First-principles data

At the r2SCAN level, a neutral $\mathrm{V_{Co}}$ center (site 3 of 6) in monoclinic Ta$_{2}$NbMoCo$_{12}$ (C2) (32-atom supercell, elemental reference states) shows a formation energy of 1.87 eV.